| compound | system | theory | remark | result |
|---|---|---|---|---|
| saddle-point configuration for an inward F hop at the Cu(111) surface | F coverage 5.9 nm⁻² (3 per cell), least strongly bound atom between its lowest-energy surface and subsurface (depth ≤ 2.15 Å) sites, others stay on the surface | rev-vdW-DF2 | rough, as the saddle is mainly a motion of other atoms; the saddle leads to a state with another adatom moved | frequency ν of the softer of the two F vibrations perpendicular to the diffusion path, host held fixed 227 cm^-1; F local vibrational mode (LVM) frequency, higher of two normal to the migration path, host frozen 313 cm^-1 |
| subsurface F_i in NiAl(100) (Al termination) | 3 F adatoms per cell (4.5 nm⁻²), the most weakly bound one moved to its preferred subsurface site no deeper than 2.15 Å while the rest remain adsorbed | rev-vdW-DF2 | metastable, as a structure with another adatom moved lies lower | F vib. freq. (fixed host, min. of 3 modes) 160 cm^-1; second lowest of the three F normal-mode frequencies in a rigid host 325 cm^-1; ν_max(F) (highest of 3 modes, fixed host) 356 cm^-1 |